[GGA-PBEsol] Cu2Ga2S3Se (#5), Vac(Cu)^× defect, 32 atoms/cell: mean outward relaxation of the nearest neighbours around the defect = -0.097 Å, largest host-atom relaxation distance = 0.172 Å
[GGA-PBE] titanium gallium nitride TiGa3N4 (#221), N(i)^× defect, 32 atoms/cell: density of states N(E) averaged over approximately EF ± 0.4 eV = 0.247 states/eV per atom
[GLLB-SC] SnPtS4 (P2/m): calculated VBM–CBM gap = 1.12 eV
[PBE+D3(BJ)] HfSnS2Se2 (Pm), sheet, 1 layer (remark: doubtful): WF = 5.80 eV
[GGA-PBEsol] B4AsPSb2 (P-42m): B2AsSb–B2PSb mixing energy (P-4m2 endmembers as reference) = 1.353 meV per atom
[WC] Y-Ni-Al compound Y2Ni2Al (#71), (100) slab, 8.3 Å thick film: density of states N(E) averaged over approximately EF ± 0.2 eV = 0.878 states/eV per atom
[GGA-PBE] titanium cobalt boride Ti3Co20B6 (#225), Ti(i)^× defect, pure-element reservoirs, 29-atom supercell (remark: doubtful): E_f = 1.17 eV
[HSE06@PBE] yttrium silver selenide YAgSe2 (#156), (11-20) slab, 8.3 Å thick film: ionization energy = 5.77 eV
[HSE06@PBE] lithium beryllium phosphide LiBeP (#129), (100) slab, 9.0 Å thick film: ionization energy = 4.82 eV
[GGA-PBE] WMoSe3Te (#12), two-dimensional structure, layer number N = 1 (remark: doubtful: it includes the strain energy of another functional's geometry): enthalpy of formation = -0.46 eV atom⁻¹
[GGA-PBE] Na3ScCl6 (P21/c), (010) surface, 3.6 Å film: ionization energy = 6.72 eV
[vdW-DF-C09] hafnium zirconium titanium nitride HfZr2TiN2 (#38), (010) slab, 11.5 Å thick film: density of states N(E) averaged over approximately EF ± 0.2 eV = 0.798 states/eV per atom